Simulation summary

| compound | symmetry | theory | remark | energy of mixing from NiCo2Si2 and NiRu2Si2 in the Pmma structure [meV/atom] |
|---|---|---|---|---|
| Ni2Co3RuSi4 | No. 10 | MACE-MPA-0 (machine-learned potential) | doubtful: the cell and its end members may not have kept one structure | 3.591 |
| NiCoRuSi2 | No. 51 | r²SCAN | doubtful: the cell and its end members may not have kept one structure | -33.94 |